HfZrC [#156], neutral zirconium vacancy (VZr), supercell of 27 atoms; DFT (LDA); density of states N(E) averaged over approximately EF ± 0.4 eV: 0.794 states/eV per atom
Y5CuGa4 [#123]; PET-OMAD-S (machine-learned potential); G_Hill: 31.53 GPa; polycrystalline Young's modulus (Hill): 81.86 GPa; second-order elastic constant C11: 95.12 GPa; second-order elastic constant C12: 47.81 GPa; second-order elastic constant C13: 59.68 GPa; second-order elastic constant C33: 84.32 GPa
Mo5S3Se7 [#8]; HISS; theoretical widest DOS gap near the Fermi level EF: 1.454 eV; theoretical HOMO-LUMO gap: 1.454 eV
MgHfPt2Bi2 [#122]; PET-OMat-S (machine-learned potential) (remark: without LO-TO splitting); highest optical phonon frequency at Γ: 213 cm-1
Cs2RbFeF6(110) [#225], 6.5 Å slab; PBEsol+SOC; highest spin magnetic moment among all atomic sites: 4.134 Bohr magnetons; max. abs. orbital moment on a single atom: 0.014 Bohr magnetons
Au3In5Sb(010) [#44], 20.9 Å slab; DFT-PBEsol; surface energy σ: 0.7 J/m^2
Sc2Zr2O7 [C2/m], (110) surface, 5.3 Å film; r2SCAN+rVV10; conduction band minimum below the vacuum level: 2.8 eV
Ga3B5N4As4 [#8], neutral gallium on the arsenic site (GaAs) (site 4 of 4), supercell of 32 atoms; DFT-r2SCAN; largest displacement of a host atom: 0.475 Å
Cs5AgBr4 [#139]; DFT-PBEsol; directional harmonic mean hole mass ⟨1/mh*⟩⁻¹: 0.591 mₑ; G_Hill: 5.11 GPa; polycrystalline Young's modulus (Hill): 13.29 GPa; second-order elastic constant C11: 17.74 GPa; second-order elastic constant C12: 12.55 GPa
Sr2Ru3O8 [C2/m], (110) surface, 10.8 Å film; AM05 (remark: doubtful: it includes the strain energy of another functional's geometry); surface energy σ: 0.8 J/m^2
MgZn3SeTe3(010) [#8], 10.7 Å slab; DFT-HSE06; average nearest-neighbor distance ⟨dNN⟩: 2.552 Å; film thickness t from the outermost nuclear positions: 9.209 Å; shortest interatomic contact: 2.388 Å
MgZr3Co3Ru [#8]; SOGGA (remark: doubtful: it includes the strain energy of another functional's geometry); alloy formation enthalpy from the R-3m parent compounds MgZr3Ru4 and MgZr3Co4: -6.779 meV per atom
Ba6O5F [#12], selenium dopant on an oxygen site (SeO) (site 2 of 3), substitution level 1/15; DFT-PBEsol; density of states N(E) averaged over approximately EF ± 0.4 eV: 0.189 states/eV per atom
Cd3ZnSTe2Se [#6]; DFT-PBEsol; E_form: -0.4 eV/atom
K2WO3S [#12], neutral oxygen vacancy (VO) (2-fold site), supercell of 28 atoms; HLE17; theoretical HOMO-LUMO gap: 1.671 eV
HfZrPdS6 [#1]; PET-MAD-S 1.6 (machine-learned potential); mean atomic volume: 22 Å^3/atom